Computed values

## AgCrMo2O8 (P-3m1, No. 164)
r²SCAN+U results
average volume per atom: 15 Å^3/atom